Computed values

compound, space group, theory, remark, result
monoclinic Ba11SnO12, Cm, PBEsol, -, mass density 6.17 g/cm^3; E_hull (compound itself excluded from the hull) 15 meV per atom
tetragonal TaOs4Al3, P4/mmm, r2SCAN, -, net magnetization 0.00 μB per atom
a-MgZrO3/4H-SiC gate stack, -, dielectric-dependent PBE0, a learned potential made the glass, calculated band gap of the dielectric 5.96 eV
"In0.125Ga0.875As0.6875P0.3125/In0.3125Al0.0625Ga0.625As heterojunction, pseudomorphic on GaAs(001)", -, HSE06+SOC, -, electron barrier from In0.125Ga0.875As0.6875P0.3125 into In0.3125Al0.0625Ga0.625As -0.242 eV; hole barrier from In0.125Ga0.875As0.6875P0.3125 into In0.3125Al0.0625Ga0.625As -0.198 eV; calculated band gap E_g of In0.125Ga0.875As0.6875P0.3125 1.44 eV; calculated band gap E_g of In0.3125Al0.0625Ga0.625As 1.00 eV
two-layer Hg3AsSe4I slab, -, r2SCAN+rVV10, this method failed a lab check: normal stiffness, normal stiffness per unit area 43.9 GPa/nm
"B1 holmium arsenide (100) deposited on ReO3-type scandium fluoride (110), fit 2", -, r2SCAN+rVV10 with HSE06 band edges, this method failed a lab check: a barrier's change between two metals on one substrate; 4f levels left out, electron Schottky barrier 2.07 eV; hole Schottky barrier 6.72 eV
orthorhombic Nb3N2, Immm, r2SCAN+rVV10, -, net magnetization 0.00 μB per atom
cubic lithium chloride (100)/orthorhombic LaAsTe(001) interface, -, r2SCAN+rVV10 with HSE06 band edges, -, hole barrier from LiCl into LaAsTe -3.98 eV; electron barrier from LaAsTe into LiCl 3.46 eV
trigonal CuScS2(11-20)/trigonal barium zincate (10-10) interface, -, r2SCAN+rVV10 with HSE06 band edges, -, hole barrier from CuScS2 into BaZnO2 1.66 eV; electron barrier from BaZnO2 into CuScS2 -0.475 eV
orthorhombic iron diphosphide (010) covered by rhombohedral strontium cyanamide (01-12), -, r2SCAN+rVV10, -, work of separation (WoS) 0.550 J/m²; shortest interfacial contact distance 1.73 Å; interface dipole potential -2.27 eV
hexagonal Hf6NiAlSb, P-62c, r2SCAN, -, rigidity modulus 77 GPa; Young's modulus 193 GPa
hexagonal aluminum nitride (11-20)/wurtzite-derived Zn2PN3(100) interface, -, r2SCAN+rVV10 with HSE06 band edges, -, hole barrier from AlN into Zn2PN3 -0.118 eV; electron barrier from Zn2PN3 into AlN 1.31 eV
cubic zinc aluminate (100) covered by cubic iron(100), -, r2SCAN+rVV10, -, shortest interfacial contact distance 1.83 Å; interface dipole potential -3.08 eV
I-42d CuGaTe2(110) on R3m GeTe(11-20), -, r2SCAN+rVV10, -, work of separation (WoS) 0.725 J/m²; shortest interfacial contact distance 2.64 Å; interface dipole potential -0.00309 eV
monolayer antimonene on HfTe2, -, r2SCAN+rVV10 with HSE06 band edges, "this method failed a lab check: a barrier's change between two contacts, against spectra", electron Schottky barrier 1.40 eV; hole Schottky barrier 0.0681 eV
amorphous Al0.6Zr0.4O1.03N0.44 on 4H-SiC, -, dielectric-dependent PBE0, a learned potential made the glass, calculated band gap of the dielectric 4.88 eV